First-principles data

Al-Sb bond breaking by OH⁻(aq) in AlSb modeled as an Al(OH)2(H2O)-SbH2 cluster (1 M etchant, +3 explicit H2O, hydrolytic cleavage) was studied in ωB97M-V/SMD//B3LYP-D4 (remark: this method missed its lab check; includes the metal's uptake of water; the metal may hold too few waters), where its reactant-complex free energy at 25 °C, referenced to the free reactants equals -63.7 kJ/mol, its Gibbs energy of the first transition state relative to the separated reactants (Al-Sb breaks, 25 °C) equals -60.6 kJ/mol, its Gibbs energy of the intermediate relative to the separated reactants (with the bond broken and no new group other than water on the metal, 25 °C) equals -72.9 kJ/mol, its relative Gibbs energy of TS2 (hydrogen transfer, 25 °C, separated reactants as zero) equals -62.1 kJ/mol and its relative Gibbs energy of the post-reaction complex (25 °C, separated reactants as zero) equals -135.7 kJ/mol.